{"formula": "antifluorite Mg2Ge", "sg": "Fm-3m", "case": "interstitial F", "xc": "r2SCAN", "remark": "may include the filling of a band", "binding energy of a single interstitial F atom [eV]": 3.40}
{"formula": "Sr₂Pt₇Ga₁₂", "sg": "P6̄", "case": "fluorine in an interstitial position", "xc": "r2SCAN", "binding energy of a single interstitial F atom [eV]": 3.05, "V(host + one F atom) − V(host) [Å³]": 14.0, "ΔM_tot of the cell on adding one F atom [μB]": 0.00}
{"formula": "MgB9N", "sg": "R-3m", "case": "interstitial F", "xc": "r2SCAN", "binding energy of a single interstitial F atom [eV]": 0.35, "V(host + one F atom) − V(host) [Å³]": 8.5, "ΔM_tot of the cell on adding one F atom [μB]": 0.00}
{"formula": "Sc₃Sb₂Te", "sg": "Immm", "case": "fluorine in an interstitial position", "xc": "r2SCAN+rVV10", "binding energy of a single interstitial F atom [eV]": 3.11, "V(host + one F atom) − V(host) [Å³]": 9.1, "ΔM_tot of the cell on adding one F atom [μB]": 0.00}
{"formula": "CoNi₂", "sg": "Immm", "case": "fluorine in an interstitial position", "xc": "r2SCAN", "binding energy of a single interstitial F atom [eV]": -0.99, "V(host + one F atom) − V(host) [Å³]": 15.0, "ΔM_tot of the cell on adding one F atom [μB]": 0.74}
{"formula": "HfNb₂C₂", "sg": "Immm", "case": "fluorine in an interstitial position", "xc": "r2SCAN", "binding energy of a single interstitial F atom [eV]": 3.33, "V(host + one F atom) − V(host) [Å³]": 3.3, "ΔM_tot of the cell on adding one F atom [μB]": 0.00}
{"formula": "ordered Hf₀.₅Zr₂.₅N₂", "sg": "C2/m", "case": "fluorine in an interstitial position", "xc": "r2SCAN", "binding energy of a single interstitial F atom [eV]": 3.60, "V(host + one F atom) − V(host) [Å³]": 1.9, "ΔM_tot of the cell on adding one F atom [μB]": 0.00}